Crystal; Space group; Case; Theory; Remark; Substitutional energy [eV]
Ca2ZnGe3H2; Pm, #6; strontium-on-calcium substitution (site 1 of 2), 1/8 substitution; PET-OMat-S (machine-learned potential); -; -0.1
IrSn2; Fm-3m, #225; cadmium-on-tin substitution, 1/16 substitution; optB88-vdW; doubtful: it includes the strain energy of another functional's geometry; 0.1
CuMnO2; C2/m; Mg substituting for Mn, 1 in 9; PBEsol; not the ground state; -2.8
CuBiSCl2; Cmcm; As substituting for S, 1 in 6; MACE-MPA-0+D3(BJ) (machine-learned potential); -; 1.3
ZrNb3C4; R-3m, #166; titanium-on-zirconium substitution, 1/4 substitution; PBEsol; -; 0.2
In2GaAlO6; P-6m2, #187; zirconium-on-indium substitution, 1/6 substitution; r²SCAN; -; -3.4
Cd3ZnS2Se2; P3m1, #156; silver-on-zinc substitution, 1/4 substitution; PET-OMat-S (machine-learned potential); -; 1.3
In2Ga5P5As2; Cm; Ge substituting for As (site 2 of 2), 1 in 6; PBE; -; 1.2
InGaSeTe; P1, #1; bismuth-on-tellurium substitution (site 1 of 2), 1/8 substitution; PBE+D3; doubtful: it includes the strain energy of another functional's geometry; 1.3
CuAlCr4S8; I-4m2, #119; bromine-on-sulfur substitution (next to 3 Cr and 1 Cu), 1/16 substitution; LDA; doubtful: it includes the strain energy of another functional's geometry; 0.5
GaAl5P3As3; P3m1, #156; lead-on-aluminum substitution (site 3 of 5), 1/20 substitution; r2SCAN+rVV10; -; 2.7
Bi3SbSe3Te3; -; titanium-on-bismuth substitution (site 1 of 3) in a sheet, 1/6 substitution; SevenNet-l3i5 (machine-learned potential); -; -1.6
Ti2Sn2S7Se; P3m1; Bi substituting for Sn (site 2 of 2), 1 in 6; MACE-MPA-0+D3(BJ) (machine-learned potential); -; 1.3
AlB2-type titanium diboride; -; scandium-on-titanium substitution, 1/8 substitution; r²SCAN; -; 0.7
Ti4AlC2As; P-6m2, #187; gallium-on-aluminum substitution, 1/4 substitution; r²SCAN; -; -0.2
FeB-type LaSi; Pnma; As substituting for Si, 1 in 16; PBEsol; -; -0.7
Pd5InAs; P4/mmm; Co substituting for Pd (12-fold site), 1 in 20; PET-OMat-S (machine-learned potential); -; 1.6
Zn2InAl3O8; Cm, #8; gold-on-zinc substitution (site 2 of 2), 1/4 substitution; MACE-MPA-0 (machine-learned potential); -; 4.6
NiWO4; P2/c; Cr substituting for Ni, 1 in 4; rSCAN; doubtful: it includes the strain energy of another functional's geometry; -1.8
GeSi5C6; P3m1, #156; boron-on-carbon substitution (site 5 of 6), 1/24 substitution; PBE; doubtful: it includes the strain energy of another functional's geometry; 1.9
GaSe; P-6m2; Fe substituting for Ga (site 2 of 2), 1 in 16; r2SCAN+D3(BJ); -; 1.7
TaWSSe3; P3m1, #156; bismuth-on-tantalum substitution, 1/4 substitution; MACE-MPA-0 (machine-learned potential); doubtful: it includes the strain energy of another functional's geometry; 4.0
Zn6S2Se3Te; P3m1, #156; antimony-on-selenium substitution (site 1 of 3), 1/9 substitution; r²SCAN; -; 2.6
tungsten(IV) selenide; -; bismuth-on-tungsten substitution in a sheet, 1/12 substitution; PET-OMAD-S (machine-learned potential); -; 4.0
SrHg; Pm-3m; In substituting for Hg, 1 in 16; WC; doubtful: it includes the strain energy of another functional's geometry; -0.5
La2CaSnO6; R-3, #148; bismuth-on-tin substitution, 1/4 substitution; SevenNet-l3i5 (machine-learned potential); -; 2.7
ordered SnS1.5Se0.5; Imm2, #44; phosphorus-on-selenium substitution, 1/4 substitution; PET-OMat-S (machine-learned potential); -; 1.6
InGaAl2O6; Cm, #8; lead-on-indium substitution, 1/4 substitution; PBEsol+D3(BJ); doubtful: it includes the strain energy of another functional's geometry; 3.0
ordered Ta0.5Nb0.5N; Imm2, #44; carbon-on-nitrogen substitution (next to 4 Nb and 2 Ta), 1/16 substitution; MACE-MPA-0 (machine-learned potential); -; 2.1
Sb2Se2Te; R3m; As substituting for Te, 1 in 7; r2SCAN+D3(BJ); -; 0.7
WMoSe2Te2; P3m1; As substituting for Se (next to 3 Mo), 1 in 8; PET-OMat-S (machine-learned potential); doubtful: it includes the strain energy of another functional's geometry; 1.2
NiO; Fm-3m; F substituting for O, 1 in 16; PBEsol; doubtful: the cells may be in different spin or electronic states, so their differences needn't come from the stated change; 0.0